Computed values

Crystal & Symmetry & System & Theory & Remark & Result \\
\hline
K5H4Cl & Immm & - & HSE06 hybrid DFT & doubtful & hole effective mass (harmonic mean over directions) 2.424 mₑ \\
MnV4W & F-43m & - & DFT-LDA & - & net magnetic moment μ 0.27 μB/atom \\
ordered In0.25Al0.75Sb & Pmm2 & uniaxial [100] strain of -0.8% & DFT (PBEsol) & without LO-TO splitting & highest optical phonon frequency at Γ 326 1/cm \\
HfTaN & Pmn21 & - & MACE-MPA-0 (machine-learned potential) & - & formation enthalpy -1.09 eV/atom \\